Calculated properties

Compound & Symmetry & Case & Theory & Result \\
\hline
Sc$_6$InGa$_2$S$_3$ & C2/m & - & PBEsol & D(E) averaged from about 0.4 eV below to about 0.4 eV above E$_F$ 0.467 states/eV per atom; G$_{VRH}$ 46.53 GPa; isotropic Young's modulus in the Voigt–Reuss–Hill (VRH) scheme 118.4 GPa; frequency of the highest optical mode at Γ in the computed cell 376.5 1/cm; mixing energy relative to Sc$_2$InS and Sc$_2$GaS in the R$\bar{3}$m structure 17.17 meV atom⁻¹; Poisson's ratio (Voigt–Reuss–Hill average) 0.272 \\
Fe$_3$GaZn$_2$ & P6/mmm & at the lattice parameters of Fe$_3$GaSn$_2$ & BEEF-vdW & D(E) averaged from about 0.4 eV below to about 0.4 eV above E$_F$ 1.076 states/eV per atom; maximum site-projected spin moment 2.459 μ_B \\
ZrAgGa & P6$_3$/mmc & - & HSE06 & D(E) averaged from about 0.4 eV below to about 0.4 eV above E$_F$ 0.577 states/eV per atom \\
Zr8CoNi3 & P422 & - & r2SCAN & D(E) averaged from about 0.4 eV below to about 0.4 eV above E$_F$ 1.090 states/eV per atom; frequency of the highest optical mode at Γ in the computed cell 204.4 1/cm; mixing energy relative to Zr$_2$Co and Zr$_2$Ni in the I4/mcm structure 3.145 meV atom⁻¹ \\
Sc2Co3Ir & R-3m & - & optB86b-vdW & D(E) averaged from about 0.4 eV below to about 0.4 eV above E$_F$ 1.249 states/eV per atom \\
Zr2O & P-3m1 & - & SCAN & D(E) averaged from about 0.4 eV below to about 0.4 eV above E$_F$ 0.321 states/eV per atom \\
RuIrGa$_2$ & P4/mmm & - & r2SCAN+rVV10 & D(E) averaged from about 0.4 eV below to about 0.4 eV above E$_F$ 0.403 states/eV per atom \\
CdRu3SiGe & I4/mmm & - & r2SCAN & D(E) averaged from about 0.4 eV below to about 0.4 eV above E$_F$ 0.607 states/eV per atom; G$_{VRH}$ 76.55 GPa; isotropic Young's modulus in the Voigt–Reuss–Hill (VRH) scheme 203.8 GPa; single-crystal elastic constant C11 332.6 GPa; single-crystal elastic constant C12 169.0 GPa; single-crystal elastic constant C13 135.8 GPa \\
Sr3Ca3Pt3Ag2Au & C2 & +2.4% biaxial strain in the (100) plane & PBEsol & D(E) averaged from about 0.4 eV below to about 0.4 eV above E$_F$ 0.412 states/eV per atom; strain-induced change in total energy 8.741 meV atom⁻¹; average of the two in-plane principal stresses (tension taken as positive) 2.179 GPa \\
TiTaNb4N6 & P-6m2 & - & r2SCAN & D(E) averaged from about 0.4 eV below to about 0.4 eV above E$_F$ 0.269 states/eV per atom \\
TiTa2W3N6 & P3m1 & - & LDA & D(E) averaged from about 0.4 eV below to about 0.4 eV above E$_F$ 0.380 states/eV per atom \\
ZrTi$_2$CuIn$_2$ & I4/mmm & - & AM05 & D(E) averaged from about 0.4 eV below to about 0.4 eV above E$_F$ 0.989 states/eV per atom \\
Cs$_4$Mg$_2$Pb$_2$As$_3$P & Fmm2 & - & r2SCAN & D(E) averaged from about 0.4 eV below to about 0.4 eV above E$_F$ 0.191 states/eV per atom \\
CaMgRh$_2$N$_2$ & Fmmm & - & HSE06 & D(E) averaged from about 0.4 eV below to about 0.4 eV above E$_F$ 0.319 states/eV per atom \\
In$_2$Ga$_5$N$_4$As$_3$ & Cm & - & OFR2 & D(E) averaged from about 0.4 eV below to about 0.4 eV above E$_F$ 0.074 states/eV per atom \\
pyrite-type platinum diantimonide & Pa$\bar{3}$ & under biaxial strain of -2.25% in the (001) plane, other dimensions fixed & rev-vdW-DF2 & D(E) averaged from about 0.4 eV below to about 0.4 eV above E$_F$ 0.176 states/eV per atom; strain-induced change in total energy 21.31 meV atom⁻¹; average of the two in-plane principal stresses (tension taken as positive) -6.966 GPa \\
ordered V$_3$Sn$_{0.5}$Ge$_{0.5}$ & Pm$\bar{3}$ & - & HSE06 & D(E) averaged from about 0.4 eV below to about 0.4 eV above E$_F$ 0.893 states/eV per atom; frequency of the highest optical mode at Γ in the computed cell 285.0 1/cm; mixing energy relative to V$_3$Sn and V$_3$Ge in the Pm$\bar{3}$n structure 24.10 meV atom⁻¹ \\
NbVF$_6$ & I4/mmm & ε = +1% along [110], all other strain components zero & LDA & D(E) averaged from about 0.4 eV below to about 0.4 eV above E$_F$ 0.558 states/eV per atom; maximum site-projected spin moment 2.224 μ_B \\
ZrScAg$_2$Ga$_2$ & C2/m & - & PBEsol & D(E) averaged from about 0.4 eV below to about 0.4 eV above E$_F$ 0.675 states/eV per atom; frequency of the highest optical mode at Γ in the computed cell 245.8 1/cm; mixing energy relative to ScAgGa and ZrAgGa in the P63/mmc structure 2.179 meV atom⁻¹ \\
Th$_4$Si$_3$GeSe$_4$ & C2/m & - & PBEsol & D(E) averaged from about 0.4 eV below to about 0.4 eV above E$_F$ 0.232 states/eV per atom; G$_{VRH}$ 57.37 GPa; isotropic Young's modulus in the Voigt–Reuss–Hill (VRH) scheme 144.7 GPa; frequency of the highest optical mode at Γ in the computed cell 300.8 1/cm; Poisson's ratio (Voigt–Reuss–Hill average) 0.261; longitudinal acoustic velocity (polycrystalline average) 4.579 km s⁻¹ \\
Co$_2$NiSi$_3$P$_6$ & C2 & biaxially strained by -1.2% in the (010) plane & r2SCAN & D(E) averaged from about 0.4 eV below to about 0.4 eV above E$_F$ 0.458 states/eV per atom; strain-induced change in total energy 2.095 meV atom⁻¹; average of the two in-plane principal stresses (tension taken as positive) -1.712 GPa \\
ordered Sr$_{0.5}$Ca$_{0.5}$Sb$_2$ & P$\bar{1}$ & - & PBEsol & D(E) averaged from about 0.4 eV below to about 0.4 eV above E$_F$ 0.315 states/eV per atom \\
PdMg & R$\bar{3}$m & - & AM05 & D(E) averaged from about 0.4 eV below to about 0.4 eV above E$_F$ 0.374 states/eV per atom \\
Zr$_5$NbC$_2$N$_4$ & Amm2 & - & AM05 & D(E) averaged from about 0.4 eV below to about 0.4 eV above E$_F$ 0.539 states/eV per atom \\
Ta8CuRuRh2 & I4/mmm & - & PBEsol & D(E) averaged from about 0.4 eV below to about 0.4 eV above E$_F$ 0.896 states/eV per atom \\
ordered Hf$_{1.5}$Zr$_{0.5}$In & P$\bar{3}$m1 & - & HSE06 & D(E) averaged from about 0.4 eV below to about 0.4 eV above E$_F$ 0.749 states/eV per atom; G$_{VRH}$ 54.78 GPa; isotropic Young's modulus in the Voigt–Reuss–Hill (VRH) scheme 141.0 GPa; frequency of the highest optical mode at Γ in the computed cell 175.8 1/cm; mixing energy relative to Zr$_2$In and Hf$_2$In in the P63/mmc structure 0.601 meV atom⁻¹; Poisson's ratio (Voigt–Reuss–Hill average) 0.287 \\
Co$_2$PtNiAlSi & I2$_1$2$_1$2$_1$ & - & LDA & D(E) averaged from about 0.4 eV below to about 0.4 eV above E$_F$ 0.963 states/eV per atom \\
yttrium monosilicide & P2$_1$/m & - & r2SCAN & D(E) averaged from about 0.4 eV below to about 0.4 eV above E$_F$ 0.499 states/eV per atom; frequency of the highest optical mode at Γ in the computed cell 338.0 1/cm \\
TaNbPt$_2$Pd$_8$ & C2/m & - & r2SCAN-L & D(E) averaged from about 0.4 eV below to about 0.4 eV above E$_F$ 0.653 states/eV per atom \\
La$_3$SbBiAs & C2/c & at 1.5 gigapascals & LDA & D(E) averaged from about 0.4 eV below to about 0.4 eV above E$_F$ 0.210 states/eV per atom \\
ordered Ta$_{1.5}$Nb$_{0.5}$Ru & Amm2 & - & PBEsol & D(E) averaged from about 0.4 eV below to about 0.4 eV above E$_F$ 0.816 states/eV per atom; G$_{VRH}$ 72.93 GPa; isotropic Young's modulus in the Voigt–Reuss–Hill (VRH) scheme 199.3 GPa; frequency of the highest optical mode at Γ in the computed cell 231.1 1/cm; mixing energy relative to Ta$_2$Ru and Nb$_2$Ru in the I4/mmm structure -1.889 meV atom⁻¹; Poisson's ratio (Voigt–Reuss–Hill average) 0.366 \\
Bi$_2$Pd & C2/m & - & HSE06 & D(E) averaged from about 0.4 eV below to about 0.4 eV above E$_F$ 0.365 states/eV per atom \\